Simulation summary

[r2SCAN] amorphous InGaZnO4 of low density (5.53 g/cm³), O atom (bonded to 2 In, 1 Ga and 1 Zn; 3.53 Å from the defect) at interstitial H (charge -1; as H on metal; nearest metals Zn at 1.6 Å, Zn at 1.7 Å, In at 3.2 Å, In at 3.4 Å and Zn at 3.4 Å) (remark: such values missed their lab check; a learned potential made the glass; usually not the lowest form at this charge): C_Q(¹⁷O) = 5.23 MHz, quadrupolar asymmetry parameter η_Q = 0.32